| Crystal | Space group | System | Theory | Result |
|---|---|---|---|---|
| CaGeBr₆ | Fm-3m | cell parameters taken from SrGeBr₆ | HSE12 | calculated smallest direct gap 1.242 eV |
| MgZrS₂ | P6₃/mmc | - | SCAN | calculated smallest direct gap 1.234 eV |
| CaTiF₆ | R-3m | - | r²SCAN+D3(BJ) | formation energy -3.85 eV/atom |
| Hf₆AlGaN₂ | Amm2 | uniaxial [001] strain of +1.6% | DFT-r2SCAN | lattice constant a 8.718 Å; lattice constant b 3.301 Å; lattice constant c 11.46 Å; density 12.03 g/cm³; mean distance to the nearest neighbour 2.354 Å; shortest distance from Hf to its first shell of neighbours 2.235 Å |
| TiMnInC | P63mc | - | DFT-PBEsol | density of states within about 0.2 eV of the Fermi level 0.577 states/eV per atom; spin polarisation near the Fermi level -24.77 %; shear modulus (Hill average) 92.00 GPa; Young's modulus (Hill average) 229.1 GPa; elastic constant C11 281.3 GPa; elastic constant C12 90.62 GPa |
| Tl₂ZnF₄ | I4/mmm | +2% isotropic strain within the (001) plane | DFT-HSE06 | strain normal to the (001) plane -1.907 % |
| Ca₂ZnGe | Fm-3m | cell parameters taken from Ca₂ZnSn | PET-OMat-S (machine-learned potential) | shear modulus (Hill average) 22.57 GPa; Young's modulus (Hill average) 52.70 GPa; elastic constant C11 59.28 GPa; elastic constant C12 9.98 GPa; elastic constant C44 21.28 GPa; Poisson's ratio (Hill average) 0.168 |
| AgCo₄Ni₃ | P3m1 | -2.25% isotropic strain within the (0001) plane | DFT-r2SCAN | volume 11.2 Å³/atom |
| Co₄SiGe | Pmn2₁ | - | DFT-r2SCAN | magnetic moment 0.53 μB/atom |
| CeRhCoSnSi | Imm2 | - | DFT-PBEsol | volume 17.8 Å³/atom |
| SrYZn2Ga2 | P-3m1 | - | SevenNet-l3i5 (machine-learned potential) | lowest optical phonon at the zone centre (negative if imaginary) 71.11 cm⁻¹ |
| K₂LiSb | Cmcm | - | optB86b-vdW | formation energy -0.52 eV/atom |